Relaxed structures from a DFT study of the aqueous cleavage of the In-As bond of In(OH)2(H2O)-AsH2 (a cluster model of InAs) by HF2⁻; 3 further explicit waters

They can include metastable forms and fragments. Learned potentials proposed many of the starting structures.

An intermediate (1 As, 2 F, 13 H, 1 In and 6 O atoms, charge -1, singlet), relaxed in B3LYP-D4 in a continuum of water:
23
pbc="F F F"
O -0.656 1.57 1.144
In -0.725 0.587 -0.762
O -0.428 -0.541 -2.539
O 1.874 1.176 1.81
As -0.121 -1.763 0.76
F -2.799 0.096 -0.648
F -1.055 2.389 -1.776
O 1.579 0.959 -0.895
O -2.952 0.372 2.044
O 2.072 -1.323 -2.325
H -0.828 2.515 1.013
H 1.088 -1.151 -2.46
H 0.9 1.389 1.676
H 2.28 2 2.118
H -1.032 -2.962 0.641
H 1.188 -2.466 0.486
H -1.112 -1.225 -2.599
H 1.908 0.999 0.037
H 1.972 0.155 -1.316
H -3.136 0.149 1.105
H -0.027 -1.71 2.266
H -2.099 0.859 1.933
H 2.113 -2.076 -1.716

An intermediate (1 As, 2 F, 13 H, 1 In and 6 O atoms, charge -1, singlet), relaxed in B3LYP-D4 in a continuum of water:
23
pbc="F F F"
O -0.95 -0.489 1.639
In -1.427 0.853 0.107
O 0.563 -2.527 0.756
O 0.573 2.057 0.9
As -2.8 3.027 -0.218
F 2.307 0.945 -0.635
F -2.621 -0.705 -0.789
O 0.013 0.355 -1.549
O 3.054 -1.308 0.402
O -0.686 -2.292 -1.695
H -0.471 -0.021 2.339
H 1.46 -2.14 0.627
H 0.965 0.535 -1.266
H 1.341 1.704 0.359
H -4.073 2.384 0.329
H -2.393 3.555 1.157
H 0.019 -1.774 1.121
H 0.502 2.997 0.669
H -0.064 -0.614 -1.741
H 2.808 -0.436 -0.018
H 3.609 -1.757 -0.252
H -1.518 -1.852 -1.392
H -0.213 -2.498 -0.85

The products' complex (1 As, 2 F, 13 H, 1 In and 6 O atoms, charge -1, singlet), relaxed in B3LYP-D4 in a continuum of water:
23
pbc="F F F"
O -0.309 -0.433 1.963
In -0.386 -1.223 -0.006
O -0.067 -1.779 -2.03
O 0.737 0.424 -3.185
As -2.051 3.036 0.412
F -0.828 -3.176 0.641
F -2.383 -0.647 -0.334
O 2.207 -0.642 2.626
O 1.919 -1.654 0.155
O 0.467 0.874 -0.538
H -0.869 -0.971 2.543
H -0.902 -2.096 -2.406
H 1.654 0.31 -3.475
H 0.443 -0.484 -2.849
H -2.687 2.681 1.749
H -3.365 2.96 -0.353
H 0.613 0.903 -1.521
H 2.6 0.244 2.644
H 1.216 -0.497 2.474
H 2.211 -1.339 1.054
H -2.149 4.538 0.642
H 2.115 -2.604 0.127
H -0.186 1.576 -0.334
